Simulation summary

At the r²SCAN level, an In atom (bonded to 6 O; 3.91 Å from the defect) at interstitial H (charge +1; as a hydroxyl; nearest metals In at 2.5 Å, In at 2.6 Å, Ga at 2.6 Å, In at 3.0 Å and In at 3.3 Å) in amorphous ternary oxide containing indium and gallium in a mole ratio of 2 to 1 (remark: such values missed their lab check, which had only other elements; a learned potential made the glass) shows a C_Q(¹¹⁵In) of 388 MHz and a quadrupolar asymmetry of 0.71.
At the PBEsol level, the band of the Hf-Cl stretch of Cl bonded to Hf (one mode per cell) at the reacting site after the step Zn-O-H* + HfCl4 → Zn-O-HfCl3* + HCl (earlier: ZnMe2 binds at O-H and loses Me as CH4, then H2O replaces the grafted group's Me with OH, releasing CH4) on (101)-oriented alpha-cristobalite SiO$_2$ with 4.9 Q3 Si-OH surface sites per nm² (1.6 nm² per periodic cell) (remark: such values missed their lab check in r2SCAN+rVV10; the product may have lower forms; less sure, as it couples to atoms that were held) shows a band position (harmonic approximation) of 345 cm^-1.
At the ωB97M-V/SMD//B3LYP-D4 level, the first transition state in the aqueous cleavage of the Si-Si bond of SiF2-Si on an edge of a ten-atom cage cut from silicon and capped with H, as on a (100) face (a cluster model of silicon) by HF2⁻ with NH4⁺ (3 further explicit waters, etchant at 1 mol/L, its parts already together, associative path; at this point: Si-F forms) shows a Si-Si Wiberg bond order (bond to the leaving group) of 0.93, an intrinsic atomic orbital (IAO) charge on the Si center of 1.19 e, a net atomic charge of the leaving Si from IAO population analysis of -0.02 e and a Wiberg index of the developing Si···F bond of 0.15.
According to r²SCAN, interstitial H (H$_{i}$) diffusion in tetragonal Ta (P4$_2$/mnm) (at the highest-energy saddle point for 3D diffusion, H coordinated by 3 Ta) has a d$_{min}$(H-Ta) of 1.80 Å, a d(H–nearest ideal Ta site) of 1.70 Å and a site-to-site distance d for the H jump of 1.56 Å.